Computed values

- gas-phase reaction Si(CH3)3(OCH3) + HOSiH2OSiH2OH → Si(CH3)3(OSiH2OSiH2OH) + CH3OH, path: proton relay through the neighboring OH; second reactant: a molecular model of a pair of neighbouring silanols; surface modeled: silica: ωB97M-V//ωB97X-D3(BJ) (remark: not checked against measurements; the direct proton transfer may be lower) ΔH‡(298 K) relative to separated reactants on the singlet surface 108.4 kJ/mol
- isolated Cu adatom on Cu(100): r²SCAN+rVV10 (remark: this method missed its lab check on barriers) lowest hopping diffusion barrier 0.624 eV, energy barrier for the exchange mechanism with a surface atom 0.918 eV
- monoclinic hafnium oxide in No. 14, technetium substitutional on hafnium, total spin moment of 0 μB in the +3 charge state and 1 μB in the +2 charge state: HSE (remark: such energies were too low in their lab check) vertical emission energy for radiative electron capture at charge state +3 4.38 eV
- gas-phase reaction Ru(C2H5)Cp(CO)2 + Si(OH)4 → Ru(OSi(OH)3)(C2H5)(CO)2 + CpH, second reactant: a molecular model of a silanol, in a model with no Si-H; surface modeled: silica: ωB97M-V//ωB97X-D3(BJ) (remark: not checked against measurements; the saddle lies below the separated products; another of the model's groups binds in the highest saddle, which may lie too low; part of the path wasn't followed, so the barrier may be higher) ΔH‡(298 K) relative to separated reactants on the singlet surface 118.6 kJ/mol
- low-density amorphous structure of InGaZnO4 at 5.53 grams per cubic centimetre, O atom (bonded to 2 In, 1 Ga and 1 Zn at 1.92 to 2.29 Å), sample 2, generated by quenching, no defect introduced: r²SCAN (remark: such values missed their lab check; a learned potential made the glass) ¹⁷O quadrupole coupling constant (C_Q) -1.98 MHz, electric field gradient asymmetry parameter 0.88
- amorphous In-Ga-Zn oxide (In:Ga:Zn = 2:2:1), In atom (neighbours O at 2.01, 2.07, 2.12, 2.19 and 2.32 Å; nearest metal In at 3.19 Å), defect-free, quenched sample 7: r²SCAN (remark: not checked against measurements; a learned potential made the glass) initial-state In 1s core-level binding energy shift relative to the In average in the defect-free film 0.20 eV
- the reaction N(CH3)2* → CH3NCH2* + H* on Ni-terminated δ-Ni2Si(100) (axes b < a < c): rev-vdW-DF2 (remark: not checked against measurements) energy of reaction with all species adsorbed separately 0.38 eV
- clean TiN(100), reaction Ru(EtCp)2 → Ru(EtCp)* + EtCp* (Ru(EtCp)2 = bis(ethylcyclopentadienyl)ruthenium), in-plane cell area 1.16 nm²: RPBE//r²SCAN+rVV10 (remark: not checked against measurements) adsorbed-product state energy with respect to the isolated reactants 0.82 eV
- rocksalt MgO with 1 Mg replaced by Be in a supercell of 16 formula units, (111) epilayer with 0% biaxial strain, sp. gr. R3m, pseudocubic a ≤ b ≤ c: GGA-PBEsol (remark: the same calculation in PBEsol on the r2SCAN+rVV10 structure missed its lab check) optical relative permittivity parallel to a 3.20, optical dielectric constant along the b axis 3.20, optical permittivity ε∞ along c 3.20
- aqueous half-reaction [TeO2(OH)4]²⁻ + 2 H⁺ + 2 e⁻ ⇌ [TeO2(OH)2]²⁻ + 2 H2O: PBE0-D3(BJ)/SMD//B3LYP-D4 with no outer waters (remark: the same calculation in ωB97M-V/SMD missed its lab check; the method's mean absolute error on like measurements is 0.38 V) E° vs SHE 0.90 V
- dissociation of adsorbed CH2CHCHCH2O into adsorbed CH2CHCHCHO and H on Ru(0001): harmonic transition-state theory on RPBE//rev-vdW-DF2 log10 of the forward rate constant in s⁻¹ at 200 °C 9.4, log10 of the forward rate constant in s⁻¹ at 300 °C 10.0, log10 of the forward rate constant in s⁻¹ at 400 °C 10.5, 300 °C reverse rate constant per site at unit coverages, log10(k/s⁻¹) 4.8
- Si(111):H, reaction Si2H6(g) + H* → Si2H5* + H2(g) (exchange with a surface group; the molecule's Si atom gives one of its own H atoms to the leaving group, and takes the surface's) at a surface Si atom, A_cell = 1.15 nm²: transition-state theory on RPBE//r²SCAN+rVV10 (remark: not checked against measurements) common logarithm of the reaction rate in s⁻¹ per open site under 1 Torr of reactant gas at 400 °C -12.0, common logarithm of the reaction rate in s⁻¹ per open site under 1 Torr of reactant gas at 600 °C -8.1, common logarithm of the reaction rate in s⁻¹ per open site under 1 Torr of reactant gas at 800 °C -5.6, common logarithm of the reaction rate in s⁻¹ per open site under 1 Torr of reactant gas at 1000 °C -3.9
- Pd in Fm-3m, No. 225, S at a vacancy trap site, sulfur with 8 Pd in its first coordination shell: r²SCAN (remark: not checked against measurements; run without spin, though r2SCAN would give the crystal moments) vacancy trapping energy of interstitial sulfur neglecting zero-point energy (positive when trapping is favorable) 1.30 eV, interstitial S–vacancy binding energy including zero-point energy (positive = attractive) 1.34 eV
- wurtzite Al0.75Sc0.25N co-doped with Zn (2.08% of cation sites) and Si (2.08% of cation sites), zero external stress, random alloy modelled by one Al34Sc12SiZnN48 SQS: LDA clamped static relative permittivity perpendicular to the c axis 9.49, static dielectric tensor component ε33 at fixed strain 12.55
- gaseous Fe(CO)4(NCMe), name: (acetonitrile)tetracarbonyliron: B2GP-PLYP-D3(BJ)//ωB97X-D3(BJ) (remark: not checked against measurements; spin-contaminated) vertical detachment energy of the anion (weakly bound fragments) 2.86 eV
- otherwise H-covered 4H-SiC(0001) with bilayer steps, reaction C2H2(g) → C2H2* (addition to dangling bonds; one C atom bonds to each site) at two neighbouring atoms of a step's edge (bare C and bare C), 2.62 nm² cell: r²SCAN+rVV10 (remark: this method missed its lab check on barriers; a spin crossing wasn't calculated) energy barrier measured from the adsorbed state 0.32 eV, relative energy of the transition state (zero = separated reactants) 0.12 eV, reverse reaction barrier 4.09 eV, overall kinetic barrier (largest cumulative energy climb between any state and a later one) 0.32 eV
- TiC in Fm-3m, Au migration by the vacancy mechanism, on C's site, paired with a vacancy of C: r²SCAN local magnetic moment on Au in the most stable configuration 0.0 μB, relaxation volume in the lowest-energy state 18.3 Å^3, nearest gold-titanium separation in the lowest-energy state 2.43 Å, nearest gold-carbon separation in the lowest-energy state 3.05 Å
- ZnO (P63mc) with Sc on 6.25% of the Zn sites (2.6×10²¹ cm⁻³), periodic array of neutral dopants, at the undoped r2SCAN lattice, no spin-orbit coupling: LAK on r²SCAN geometries (remark: not checked against measurements) penetration of the Fermi level into the rigid conduction band of the undoped host filled with as many electrons 1.737 eV, rigid-band DOS at EF of the host at the same n-type carrier concentration 3.3e+21 per eV per cm³
- nonpolar o-phase (Pbcn) Hf0.5Zr0.5O2 (100) film with 6 layers of metal ions and vacuum on both sides, indexing cell: 4.9 × 5.7 × 5.2 Å, cation order: alternating Hf/Zr planes, biaxial strain: +3%, adsorbates: none: r²SCAN+rVV10 (remark: not checked against measurements) d_1,2 (cation layers numbered from the surface, mean of both surfaces) 2.379 Å, d_2,3 (cation layers numbered from the surface, mean of both surfaces) 2.389 Å, d_3,4 (cation layers numbered from the surface, mean of both surfaces) 2.389 Å
- aqueous conversion of [Bi(SO4)(H2O)6]⁺ (capped trigonal prismatic, singlet, ligand bound by 1 sulfuryl O) to [Bi(SO4)(H2O)7]⁺ (dodecahedral, singlet, ligand bound by 1 sulfuryl O), balanced by liquid water; ligand, in any protonation state: sulfate: LC-ωPBE-D3(BJ)/SMD//B3LYP-D4 with no outer waters (remark: not checked against measurements) ΔG⦵ at 25 °C 7.3 kJ/mol
- Si0.5Ge0.5(100) (2×1) reconstruction with one Cl on each atom of the dimers, etch step (*Si)2GeCl2 + Cl2(g) → (*Si)GeCl3 + *SiCl (Cl2 breaking the Ge-Si back bond; once the site has reacted with 1 Cl2), starting geometry around one Ge atom: Ge-Cl bonds of 2.14 and 2.24 Å, Ge-Si bonds of 2.37 and 2.46 Å, in a cell of 1.22 nm²: r²SCAN+rVV10 (remark: includes the strain of a crowded layer; one random arrangement of the alloy) ΔE_ZPE for the barrier measured from the adsorbed state -0.01 eV, zero-point contribution to the energy of the transition state above the separated reactants 0.00 eV, ZPE correction to E_ads before reaction 0.01 eV, change in zero-point energy from the separated reactants to the product 0.04 eV
- clean molybdenum (110) surface, reaction Si(nPr)(OMe)3 → SiC5H13O2* + CH2O* + H* (in which further bonds part too; Si(nPr)(OMe)3 = trimethoxy(propyl)silane), 1.12 nm² periodic slab, gas held at 10 Pa: transition-state theory on rev-vdW-DF2//r²SCAN+rVV10 (remark: this method missed its lab check on sticking probabilities; with estimated vibrations) log10 of the reaction probability per impingement at T = 250 °C 0.0
- amorphous mixed oxide of indium, gallium and zinc in the atomic proportions 4:2:3, O atom (bonded to 1 In, 1 Ga and 1 Zn; 3.49 Å from the defect) at interstitial H (charge -1; as H on metal; nearest metals In at 1.8 Å, Zn at 1.8 Å, Ga at 2.8 Å, In at 2.9 Å and Zn at 3.0 Å): HSE06 on r²SCAN geometries (remark: such values missed their lab check; a learned potential made the glass; usually not the lowest form at this charge) ¹⁷O quadrupole coupling constant (C_Q) 5.50 MHz
- H_i near the a-Al2O3/a-In3GaZn2O8 interface, 0.5 Å from interface 1 in a-In3GaZn2O8, bonded to 1 O for q = +1 and to 1 Ga + 1 Zn for q = -1: HISS (remark: one site in one model; the same calculation in HSE06 missed its lab check) effective correlation energy U_eff at charge state 0 -3.72 eV